Computed values

| crystal | space group | theory | remark | result |
|---|---|---|---|---|
| MoTe2 (molybdenum ditelluride) | P-6m2, hexagonal | HSE06+SOC | - | intrinsic thermopower at 900 K with a scattering rate proportional to the density of states 208 μV/K |
| Bi2Te3-type indium(III) telluride | - | HSE06+SOC | - | intrinsic thermopower at room temperature with a scattering rate proportional to the density of states 10 μV/K; intrinsic thermopower at 600 K with a scattering rate proportional to the density of states 4 μV/K; intrinsic thermopower at 900 K with a scattering rate proportional to the density of states -9 μV/K |
| Al3Ru4B2 | P4/mmm, tetragonal | r2SCAN+SOC | The undoped crystal's own electrons and holes change the coefficient by 10 μV/K or more up to 10²¹ per cm³ at 300 K, up to 10²¹ at 600 K and up to 10²¹ at 900 K, and the second set's often at heavier doping and lower temperature too. Those values hang on the overlap, and on giving electrons and holes the same relaxation time. r2SCAN can close a real gap. HSE06 gives these bands no gap | intrinsic thermopower at room temperature with a scattering rate proportional to the density of states -1 μV/K; intrinsic thermopower at 600 K with a scattering rate proportional to the density of states -8 μV/K |
| Li2UO4 (lithium uranate) | Pnma, orthorhombic | r2SCAN+SOC | - | intrinsic thermopower at 900 K with a scattering rate proportional to the density of states 1104 μV/K |
| PtSe2 | R-3m | r2SCAN+SOC | The undoped crystal's own electrons and holes change the coefficient by 10 μV/K or more up to 10¹⁹ per cm³ at 300 K, up to 10²⁰ at 600 K and up to 10²⁰ at 900 K, and the second set's often at heavier doping and lower temperature too. Those values, of which some even have their sign reversed, hang on the gap, and on giving electrons and holes the same relaxation time. r2SCAN usually makes a gap too narrow. HSE06 gives these bands a gap of 0.46 eV | intrinsic thermopower at 900 K with a scattering rate proportional to the density of states -4 μV/K |
| Ge7Si25 | P1, triclinic | r2SCAN+SOC | The undoped crystal's own electrons and holes change the coefficient by 10 μV/K or more up to 10¹⁸ per cm³ at 600 K and up to 10¹⁹ at 900 K, and the second set's often at heavier doping and lower temperature too. Those values hang on the gap, and on giving electrons and holes the same relaxation time. r2SCAN usually makes a gap too narrow. HSE06 gives these bands a gap of 1.03 eV | intrinsic thermopower at room temperature with a scattering rate proportional to the density of states 667 μV/K |
| SnPb3Te4 | Pm-3m, cubic | HSE06+SOC | - | intrinsic thermopower at room temperature with a scattering rate proportional to the density of states -30 μV/K; intrinsic thermopower at 600 K with a scattering rate proportional to the density of states -15 μV/K; intrinsic thermopower at 900 K with a scattering rate proportional to the density of states -18 μV/K |
| Ti2La2O5S2 | I4/mmm, tetragonal | HSE06+SOC | - | intrinsic thermopower at 900 K with a scattering rate proportional to the density of states 28 μV/K |
| Y2CaS4 | Pnma, orthorhombic | r2SCAN+SOC | - | intrinsic thermopower at 900 K with a scattering rate proportional to the density of states -900 μV/K |
| ordered SrTe0.8S0.2 | I4/mmm, tetragonal | HSE06+SOC | - | intrinsic thermopower at 900 K with a scattering rate proportional to the density of states -158 μV/K |
| CuYSrTe3 | Cmcm, orthorhombic | HSE06+SOC | - | intrinsic thermopower at 900 K with a scattering rate proportional to the density of states -22 μV/K |
| orthorhombic tin tungstate | - | HSE06+SOC | - | intrinsic thermopower at 900 K with a scattering rate proportional to the density of states -783 μV/K |
| AuBaP | P63/mmc, hexagonal | r2SCAN+SOC | The undoped crystal's own electrons and holes change the coefficient by 10 μV/K or more up to 10²⁰ per cm³ at 300 K, up to 10²⁰ at 600 K and up to 10²⁰ at 900 K, and the second set's often at heavier doping and lower temperature too. Those values, of which some even have their sign reversed, hang on the overlap, and on giving electrons and holes the same relaxation time. r2SCAN can close a real gap | intrinsic thermopower at room temperature with a scattering rate proportional to the density of states -3 μV/K |
| β-hafnium nitride bromide | - | r2SCAN+SOC | - | intrinsic thermopower at 900 K with a scattering rate proportional to the density of states -183 μV/K |
| CuGeIrS4 | Imma | HSE06+SOC | - | intrinsic thermopower at 900 K with a scattering rate proportional to the density of states -741 μV/K |
| ordered Hf0.5Zr0.5S3 | Pm, monoclinic | HSE06+SOC | - | intrinsic thermopower at 900 K with a scattering rate proportional to the density of states -857 μV/K |
| Ca3TeSe2 | P-3m1, trigonal | HSE06+SOC | - | intrinsic thermopower at 900 K with a scattering rate proportional to the density of states -79 μV/K |
| sulvanite-type copper vanadium telluride | - | HSE06+SOC | - | intrinsic thermopower at 600 K with a scattering rate proportional to the density of states 797 μV/K; intrinsic thermopower at 900 K with a scattering rate proportional to the density of states 547 μV/K |
| InCuSeS | I212121, orthorhombic | HSE06+SOC | - | intrinsic thermopower at 600 K with a scattering rate proportional to the density of states -798 μV/K; intrinsic thermopower at 900 K with a scattering rate proportional to the density of states -518 μV/K |
| PbCN2 (lead cyanamide) | Pnma, orthorhombic | r2SCAN+SOC | - | intrinsic thermopower at 900 K with a scattering rate proportional to the density of states -920 μV/K |
| Sr2CaPN | P4/mmm | HSE06+SOC | - | intrinsic thermopower at 600 K with a scattering rate proportional to the density of states -735 μV/K; intrinsic thermopower at 900 K with a scattering rate proportional to the density of states -504 μV/K |
| Zn2Sr2As3 | C2/m, monoclinic | HSE06+SOC | - | intrinsic thermopower at room temperature with a scattering rate proportional to the density of states -798 μV/K |
| Zr2NiAs2 | P63/mmc | r2SCAN+SOC | The undoped crystal's own electrons and holes change the coefficient by 10 μV/K or more up to 10²¹ per cm³ at 300 K, up to 10²¹ at 600 K and up to 10²¹ at 900 K, and the second set's often at heavier doping and lower temperature too. Those values, of which some even have their sign reversed, hang on the overlap, and on giving electrons and holes the same relaxation time. r2SCAN can close a real gap. HSE06 gives these bands no gap | intrinsic thermopower at 600 K with a scattering rate proportional to the density of states -2 μV/K; intrinsic thermopower at 900 K with a scattering rate proportional to the density of states -4 μV/K |
| AlRuCoTi | F-43m, cubic | HSE06+SOC | - | intrinsic thermopower at 600 K with a scattering rate proportional to the density of states 604 μV/K; intrinsic thermopower at 900 K with a scattering rate proportional to the density of states 410 μV/K |